DFT results

Formula & Symmetry & Case & Functional & ⁶⁹Ga quadrupolar coupling constant C$_{Q}$ [MHz] & Electric field gradient asymmetry parameter & net spin within the atom's Voronoi cell [electrons] & s-projected spin magnetization within the atom's PAW sphere [electrons] & Integrated p spin density inside the atomic PAW sphere [electrons] & Integrated d spin density inside the atomic PAW sphere [electrons] \\
\hline
beta-Ga2O3 & C2/m & Zn on Ga's site next to Zr on Ga's site, charge +1, spin 1/2, on the Ga site with 4 O at a mean 1.84 Å and the Ga site with 6 O at a mean 2.00 Å, about C1 symmetry, nucleus: Ga with 4 O at 1.81 to 1.90 Å, 1.9 Å from the atom with the most spin & HSE06 & 29.8 & 0.73 & -0.005 & -0.004 & -0.008 & 0.003 \\